formula; space group; system; method; remark; result
a bilayer of ZrSSe (S-Zr-Se from the bottom) on ZrSe2 in AbC AbC stacking; -; sites lettered from the bottom, anions in capitals, strained to a common lattice; rev-vdW-DF2; not checked against measurements; theoretical band gap 0.28 eV
amorphous In-Zn oxide (In:Zn = 1:2); -; "Zn atom (bonded to 4 O; 3.22 Å from the defect) at an O vacancy (charge 0; the missing O was bonded to 3 Zn; nearest metals Zn at 1.5 Å, Zn at 1.7 Å, Zn at 1.7 Å, Zn at 2.9 Å and Zn at 3.2 Å)"; LAK on r2SCAN geometries; "such values missed their lab check; a learned potential made the glass"; ⁶⁷Zn quadrupole coupling C_Q (eQV_zz/h) 31.2 MHz
hydroxylated (0001) surface of wurtzite ZnO with 5.6 bridging OH groups per nm²; -; "surface Zn atom (bonded to 3 O, and to N of the adsorbate; 1.2 Å below the adsorbate-free surface's top heavy atom; one of 2 alike) beside the adsorbed product of the step O-H* + Sn(tBu)(NMe2)3 → O-Sn(tBu)(NMe2)2* + HNMe2, coverage 0.92 × 10¹⁴ cm⁻²"; r2SCAN ΔSCF on r2SCAN+rVV10 geometries; "its lab check passed, but had no case like this; the slab has an unscreened polarization field; the slab's own field lowers the top's lines by roughly 0.2 eV against the substrate's; the product may have lower forms"; "zinc 2p3/2 core-electron binding energy shift (ΔCEBE) from the same level in the substrate 0.09 eV; initial-state component of the Zn 2p3/2 binding energy shift with respect to the substrate line 0.14 eV"
gas-phase oxidative addition of HI to Ir(CH2CHCH2)(CO)2 to form IrH(CH2CHCH2)I(CO)2; -; -; ωB97M-V//ωB97X-D3(BJ); -; "quantum tunnelling correction factor at 100 °C from the Eckart model for the highest transition state 1; quantum tunnelling correction factor at 200 °C from the Eckart model for the highest transition state 1; quantum tunnelling correction factor at 300 °C from the Eckart model for the highest transition state 1; quantum tunnelling correction factor at 400 °C from the Eckart model for the highest transition state 1"
AlN(10-10), with one NH2 on each top Al and one H on each top N; -; "reaction N-AlMeCl* + H → N-AlCl* + CH4 (ligand's removal by a hydrogen atom; following N-H* + AlMe2Cl → N-AlMeCl* + CH4; the grafted Al is bonded to one N and one NH2 of the surface), 0.93 nm² cell"; HSE06-D3(BJ)//r2SCAN+rVV10; not checked against measurements; "adsorption energy prior to reaction (negative values indicate binding) -0.01 eV; reaction energy with reactants and products at infinite separation -1.17 eV; net energy change for adsorption plus surface reaction, starting from separated reactants and excluding product desorption -1.36 eV; ΔE_des (gaseous product) 0.18 eV"
free-standing (201) slab of antipolar orthorhombic (Pbca) Hf0.5Zr0.5O2 with 8 cation layers; -; cations ordered in alternating Hf and Zr planes, 6 H2O added to each face of the 75 Å² surface cell, Miller indices for a 10.0 × 5.2 × 5.1 Å cell; r2SCAN+rVV10; "not checked against measurements; some molecules are loosely bound and turn easily; sensitive to the arrangement of H"; "average Bader charge on the cations of cation plane 7, counting from the surface of higher vacuum energy 2.68 e; average Bader charge on the cations of cation plane 8, counting from the surface of higher vacuum energy 2.66 e"
amorphous multicomponent oxide with In, Ga and Zn cations in a mole ratio of 1:4:1; -; "O vacancy with one H 3.0 Å away (charge 0; as a hydroxyl; the missing O was bonded to 1 In and 2 Ga; the metals nearest to the vacant site are Ga at 1.4 Å, In at 1.7 Å, Ga at 1.7 Å, Ga at 3.3 Å and Ga at 3.4 Å)"; LAK on r2SCAN geometries; "not checked against measurements; a learned potential made the glass; it may ionize in a larger cell"; "square root of the second central moment of the full EPR spectrum due to In, Ga and H hyperfine interactions 442.4 mT; residual In, Ga and H hyperfine-induced ESR width without the dominant nucleus (SD of the full spectrum about its centre) 81.1 mT; PR_spin (fraction of cell, ≈170 atoms) 0.040"
rutile germanium(IV) oxide; No. 136; manganese on the germanium site, charge 0, spin 3/2, about D2h symmetry, nucleus: O with 3 Ge at 1.88 to 1.92 Å, 4.32 Å from the atom with the most spin, mean of 2 alike; DFT-HSE06; -; "¹⁷O A_iso 0.32 MHz; anisotropic ¹⁷O hyperfine coupling constant b (A∥ = a + 2b) 0.24 MHz; quadrupolar coupling constant χ of oxygen-17 8.10 MHz; electric field gradient asymmetry parameter 0.11; spin density integrated over the atom's Voronoi cell -0.005 electrons; PAW-sphere p spin population of the atom -0.004 electrons"
a-SiO2 with 4.1 surface OH sites per nm²; -; "band of the bend of OH bonded to Si (mixed with the Si-O stretch of OH bonded to Si; the 2nd highest in wavenumber of 3 such; one mode per cell) at the reacting site before the step O-H* + (O)2Hf(NEtMe)2* → (O)3Hf(NEtMe)* + HNEtMe (earlier: Hf(NEtMe)4 binds at O-H and loses NEtMe as HNEtMe, then the grafted group loses NEtMe as HNEtMe to another O-H), 1.5 nm² surface cell"; DFT-PBEsol; "not checked against measurements; one small patch, and a learned potential made the glass"; integrated IR absorption intensity per cell, polarised along the surface normal 4.4 km/mol
amorphous In-Ga-O with In:Ga = 1:5; -; "O atom (bonded to 3 Ga; 3.85 Å from the defect) at interstitial H (charge +1; as a hydroxyl; nearest metals Ga at 2.5 Å, In at 2.6 Å, Ga at 2.6 Å, Ga at 2.7 Å and In at 2.8 Å)"; DFT-r2SCAN; "such values missed their lab check; a learned potential made the glass"; "¹⁷O C_Q 5.90 MHz; quadrupolar asymmetry parameter ηQ 0.15"
lone vanadium adatom on suspended monolayer 1H-WSe2 with one oxygen dopant replacing an Se atom of the upper face; -; -; HSE06+rVV10 on r2SCAN+rVV10 geometries; "not checked against measurements; the path crosses beside the opening; assumes that the spin changes freely; a lower state that displaces an atom of the sheet isn't counted"; penetration barrier through the sheet from the most stable site 2.39 eV
4H-carborundum; No. 186; carbon self-interstitial complexed with aluminum on the silicon site, charge-state-specific ground-state geometry; DD-r2SCAN; not checked against measurements; "lowest eigenvalue of the elastic dipole tensor in charge state 0 (positive for lattice expansion) 12.1 eV; median of the three elastic dipole tensor eigenvalues for the defect with charge 0 (positive when the crystal tends to expand) 14.9 eV; largest principal value of the elastic dipole tensor in charge state 0 (positive for lattice expansion) 34.8 eV"
amorphous Ga-Zn-O with Ga:Zn = 2:1; -; "O atom (bonded to 3 Ga; 2.82 Å from the defect) at an O vacancy with one H 3.4 Å away (charge +1; as H on metal; the missing O was bonded to 2 Ga and 1 Zn; the metals nearest to the vacant site are Ga at 1.7 Å, Ga at 2.0 Å, Zn at 2.1 Å, Ga at 3.3 Å and Zn at 3.4 Å)"; DFT-r2SCAN; "not checked against measurements; a learned potential made the glass; without the cell's charged background, about 0.2 eV higher per unit of positive charge; with the core hole its sign may differ"; "ΔEB(O 1s, initial state) with respect to the pristine-film O average -0.11 eV; change in the atom's initial-state O 1s binding energy on introducing the defect -0.48 eV"
Si0.5Ge0.5(100), with OH on each dimer's Si and H on its Ge, on alternate sides of the row; -; etch step (*Ge)(*GeH)(*Si)Si(OH) + HF(g) + H2O(g) → (*Ge)(*Si)SiF(OH) + *GeH2 + H2O(g) (HF breaking the Si-Ge dimer bond, with H2O as the proton's relay), at the Si that starts bonded to O at 1.66, Si at 2.36, Ge at 2.40 and Ge at 2.46 Å, whose 2.46 Å bond breaks, 1.22 nm² cell; r2SCAN+rVV10; one random arrangement of the alloy; dipole moment change Δμz per cell (z pointing out of the surface, after minus before the step, any volatile product removed) -0.07 e Å
interstitial H in amorphous In-Zn-O with an In/Zn atomic ratio of 2/1; -; sample #6, 168 atoms; r2SCAN + transition-state theory; "a learned potential made the glass; the activation energy is too high, to judge by measurements; corrected for the glass's own relaxation"; "log10 diffusion coefficient (cm²/s) of the defect with charge +1 at T = 100 °C -14.5; log10 diffusion coefficient (cm²/s) of the defect with charge +1 at T = 200 °C -11.8; log10 diffusion coefficient (cm²/s) of the defect with charge +1 at T = 300 °C -10.0; log10 diffusion coefficient (cm²/s) of the defect with charge +1 at T = 400 °C -8.8"
ligand redistribution SiCl(CH2CH3)(CH3)2(g) + Zn(C2H5)2(g) → SiCl(CH2CH3)2(CH3)(g) + Zn(C2H5)(CH3)(g); -; -; ωB97M-V on a saddle from the learned potential OrbMol-v2; "not checked against measurements; DFT didn't confirm this saddle"; electronic energy of the singlet transition state relative to the separated reactants 163.8 kJ mol⁻¹
Ru-segregated Mo(110)/wz-AlN(000-1) coincidence interface, N-terminated; -; 0.84 nm² of interface per solute atom, surface cell ratio 6:5, relative rotation 19.5°, residual AlN strain 1.4% / -0.6%; RPBE; "the same calculation in r2SCAN missed its lab check; an idealized interface, with no sites tried inside the AlN"; Rice-Wang ΔW_sep per solute, solute retained on the cleaved Mo surface (< 0 embrittling) -0.02 eV
reaction N2H4* → 2 NH2* on Ru(0001) precovered with 1.3 hfac per nm²; -; 1.59 nm² cell, hfac: hexafluoroacetylacetonate; optB88-vdW//rev-vdW-DF2; not checked against measurements; reaction energy for separately adsorbed reactants and products -1.03 eV
the reaction Si3H8* → SiH3SiH2* + SiH3* on Si-terminated tetragonal WSi2(112) precovered with 18.5 W per nm²; -; 1.24 nm² cell; optB88-vdW//rev-vdW-DF2; "the same calculation in rev-vdW-DF2 missed its lab check on clean surfaces' barriers; the layer is metastable; no saddle, as the path falls straight to the products; a reactant or product has no intact minimum; further bonds break past the saddle"; barrier along the proposed path, relative to the gas-phase reactant -6.36 eV
amorphous Ga2O3; -; "O atom (bonded to 3 Ga; 3.39 Å from the defect) at an O vacancy (charge 0; the missing O was bonded to 3 Ga; nearest metals Ga at 1.6 Å, Ga at 1.8 Å, Ga at 2.1 Å, Ga at 3.1 Å and Ga at 3.3 Å)"; LAK on r2SCAN geometries; "such values missed their lab check; a learned potential made the glass"; ¹⁷O C_Q 4.76 MHz
amorphous In-Ga-O with In:Ga = 3:1; -; "O atom (neighbours In at 2.02 Å (which has 4 O), In at 2.10 Å (5 O), In at 2.12 Å (6 O); 3.16 Å from the defect) at an O vacancy (charge +2; the missing O was bonded to 2 In and 1 Ga; nearest metals Ga at 2.1 Å, In at 2.5 Å, In at 2.7 Å, In at 3.1 Å and In at 3.2 Å)"; r2SCAN ΔSCF; "not checked against measurements; a learned potential made the glass; without the cell's charged background, about 0.2 eV higher per unit of positive charge"; core-electron binding energy shift ΔCEBE of O 1s from the O mean in the defect-free film -0.37 eV
monoclinic hafnium(IV) oxide; No. 14; lithium in an interstitial position complexed with calcium on the hafnium site, charge-state-specific ground-state geometry; DFT-HSE06; not checked against measurements; "Ω_rel for q = -1 with EF at the valence-band maximum 9.0 Å^3; relaxation volume for q = -1, EF at the CBM 8.9 Å^3; strain derivative of the defect formation energy, dE_f/dε, for biaxial tension in the (001) plane, q = -1, EF at the VBM -191 meV/%; formation energy strain slope, uniaxial tension ∥ [100], q = -1, EF − E_VBM = 0 -120 meV/%"
bare Rh(111); -; Al atom (bonded to N, and to 3 Rh of the surface) of intact adsorbed AlH3(NMe3), coverage 1.01 per nm²; PBEsol ΔSCF on r2SCAN+rVV10 geometries; "not checked against measurements; partly dissociated, with a bond stretched by over 18%"; core-level Al 2p3/2 binding-energy shift (relative to Al bonded to 3 H and N in gaseous AlH3(NMe3), after adding the adsorbate-free surface's work function) 0.10 eV
an adatom of As on free-standing monolayer 2H-WS2; -; -; DFT-HSE06; not checked against measurements; binding energy of the free neutral atom to the sheet (positive if bound) 0.02 eV